First-principles data

Ni3Sn-type Pt$_{3}$U was studied in r²SCAN, where its R(450 nm) equals 48 %, its R(550 nm) equals 50 %, its R(633 nm) equals 49 % and its R(650 nm) equals 49 %.